Within r2SCAN with HSE06 band edges, Nb vacancy in Li3NbO4 [P2/c] (in the growth that favours it most) is found to have a defect formation energy at mid-gap of 4.04 eV.

Pb incorporated on the Bi sublattice (Pb(Bi)) in LaBiCu2O2Se2 [P4mm] (in the growth that favours it most) was studied in r2SCAN with HSE06 band edges, where its defect formation energy at mid-gap equals 0.17 eV.

Within r2SCAN with HSE06 band edges, a Ge interstitial (Ge(i)) in Sn3GeO8 [Immm] (in the growth that favours it most) (remark: further charges may be stable) is found to have a defect formation energy at mid-gap of -0.74 eV.

Cd incorporated on the Ag sublattice (Cd(Ag)) in triclinic silver dimolybdate (site 2i at 0.23 0.73 0.54, in equilibrium with the phases into which the crystal would decompose) was studied in r2SCAN with HSE06 band edges (remark: further charges may be stable), where its defect formation energy at mid-gap equals 0.57 eV.

Within r2SCAN with HSE06 band edges, Cl on O's site in Bi2WO6 [Pca21] (site 4a at 0.07 0.14 0.61, in the growth that favours it most) is found to have a defect formation energy at mid-gap of 0.52 eV.

A H interstitial (H(i)) in Ba3Hf2O7 [I4/mmm] (in the growth that favours it most) was studied in r2SCAN with HSE06 band edges, where its defect formation energy at mid-gap equals 0.84 eV.

Nb on Ti's site in TiSnO3 [P21/m] (in the growth that favours it most) was studied in r2SCAN+rVV10 with HSE06 band edges, where its defect formation energy at mid-gap equals 0.41 eV.

A Mg antisite on the Sc site (Mg(Sc)) in MgScGaO4 [Imma] (in the growth that favours it most) was studied in r2SCAN with HSE06 band edges (remark: further charges may be stable), where its defect formation energy at mid-gap equals 0.09 eV.

Within r2SCAN with HSE06 band edges, O on F's site in orthorhombic YF3 [Pnma] (site 4c at 0.48 0.25 0.91, in the growth that favours it most) is found to have a defect formation energy at mid-gap of 0.77 eV.

A H interstitial (H(i)) in orthorhombic BTO (in the growth that favours it most) was studied in r2SCAN with HSE06 band edges (remark: further charges may be stable; By its imaginary polar vibration the perfect crystal would distort at 0 K, and these numbers are for the undistorted form), where its defect formation energy at mid-gap equals 0.38 eV.

A Nb antisite on the Al site (Nb(Al)) in monoclinic aluminium niobate [C2/m] (in the growth that favours it most) was studied in r2SCAN with HSE06 band edges, where its defect formation energy at mid-gap equals -1.43 eV.

Within r2SCAN with HSE06 band edges, a Ba antisite on the Sr site (Ba(Sr)) in Ba5SrO6 [C2/m] (in the growth that favours it most) (remark: Its formation energy is below zero at every Fermi level, so either the crystal takes up this defect in bulk, or a competing phase that would limit it isn't listed) is found to have a defect formation energy at mid-gap of -0.11 eV.

Within r2SCAN with HSE06 band edges, a vanadium interstitial in scheelite-type lutetium orthovanadate (in the growth that favours it most) is found to have a defect formation energy at mid-gap of -0.01 eV.

A Sc antisite on the Nb site (Sc(Nb)) in wolframite-type scandium niobate [P2/c] (in the growth that favours it most) was studied in r2SCAN with HSE06 band edges (remark: further charges may be stable), where its defect formation energy at mid-gap equals 1.04 eV.

Al on Hf's site in Ca2HfZrO6 [P21/c] (in the growth that favours it most) was studied in r2SCAN with HSE06 band edges, where its defect formation energy at mid-gap equals 0.18 eV.

Within r2SCAN with HSE06 band edges, a Ti antisite on the Pb site (Ti(Pb)) in PX-phase PTO (in the growth that favours it most) (remark: further charges may be stable) is found to have a defect formation energy at mid-gap of 0.41 eV.

Cl incorporated on the O sublattice (Cl(O)) in barium pentatitanate [P21/c] (site 4e at 0.3 0.59 0.23, in the growth that favours it most) was studied in r2SCAN with HSE06 band edges (remark: further charges may be stable), where its defect formation energy at mid-gap equals 0.48 eV.

N on O's site in La3AlO6 [Cmc21] (site 4a at 0 0.45 0.69, in the growth that favours it most) was studied in r2SCAN with HSE06 band edges (remark: further charges may be stable), where its defect formation energy at mid-gap equals 1.49 eV.

Interstitial Ti in HfTiO4 [I41/a] (in the growth that favours it most) was studied in r2SCAN with HSE06 band edges (remark: further charges may be stable), where its defect formation energy at mid-gap equals -1.47 eV.

W incorporated on the Sb sublattice (W(Sb)) in ScTiSbO6 [P-31c] (in the growth that favours it most) was studied in r2SCAN with HSE06 band edges, where its defect formation energy at mid-gap equals -0.81 eV.

Sc on W's site in Sc2W3O12 [Pbcn] (site 8d at 0.14 0.4 0.38, in the growth that favours it most) was studied in r2SCAN with HSE06 band edges (remark: further charges may be stable), where its defect formation energy at mid-gap equals 5.97 eV.

Within r2SCAN with HSE06 band edges, Sb incorporated on the Pb sublattice (Sb(Pb)) in PbTi2O6 [C2/m] (in equilibrium with the phases into which the crystal would decompose) is found to have a defect formation energy at mid-gap of 0.06 eV.

Within r2SCAN with HSE06 band edges, a Cd interstitial (Cd(i)) in Cd2(SO4)(OH)2 [C2/c] (in the growth that favours it most) (remark: further charges may be stable) is found to have a defect formation energy at mid-gap of 0.81 eV.

Within r2SCAN with HSE06 band edges, Cl incorporated on the O sublattice (Cl(O)) in zinc(II) oxide (in the growth that favours it most) (remark: further charges may be stable) is found to have a defect formation energy at mid-gap of -0.50 eV.